{"formula": "MgCd5S2Te4", "sg": "P3m1", "xc": "HSE06 hybrid DFT", "electron effective mass [electron masses]": 0.14}
{"formula": "AuAlS2", "sg": "I-42d, tetragonal", "xc": "r2SCAN meta-GGA", "electron effective mass [electron masses]": 0.20}
{"formula": "ordered GaSe0.75S0.25", "sg": "Cm, monoclinic", "case": "+1.5% shear deformation between [010] and [100]", "xc": "PBEsol+D3(BJ)", "electron effective mass [electron masses]": 0.14}
{"formula": "RbSbF4", "sg": "C2, monoclinic", "case": "same cell size and shape as CsSbF4", "xc": "mTASK", "remark": "doubtful", "electron effective mass [electron masses]": 1.69}
{"formula": "CH7N7O4", "sg": "Pc, monoclinic", "case": "-2% biaxial strain parallel to (001)", "xc": "HISS", "remark": "doubtful", "electron effective mass [electron masses]": 5.35}
{"formula": "GeClI", "sg": "Pnma", "case": "on the lattice of SnClI", "xc": "rev-vdW-DF2", "electron effective mass [electron masses]": 0.47}
{"formula": "moissanite-6H (silicon carbide)", "case": "+2.25% shear deformation between [1-100] and [11-20]", "xc": "GFN1-xTB (tight binding)", "electron effective mass [electron masses]": 0.61, "experimental value": "unstrained SiC (6H, P63mc): electron mass 0.69 m_e"}
{"formula": "C14H12O8S4", "sg": "P-1, triclinic", "xc": "r2SCAN+D3(BJ)", "remark": "doubtful", "electron effective mass [electron masses]": 3.18}
{"formula": "Ba4SbI5", "sg": "Immm, orthorhombic", "case": "same cell size and shape as Ba4AsI5", "xc": "DFT (PBEsol)", "electron effective mass [electron masses]": 0.38}
{"formula": "LuAlH6", "sg": "R-3m, rhombohedral", "xc": "optPBE-vdW", "electron effective mass [electron masses]": 0.29}
{"formula": "In2Si2O7", "sg": "Fd-3m", "case": "+1% biaxial strain in the (001) plane", "xc": "r2SCAN meta-GGA", "electron effective mass [electron masses]": 0.30}
{"formula": "β-tridymite silica", "xc": "r2SCAN meta-GGA", "electron effective mass [electron masses]": 0.60, "experimental value": "SiO2 (amorphous): electron mass 0.5 m_e (film, tunnelling effective mass, thermally grown thin oxide, Fowler-Nordheim tunnelling)"}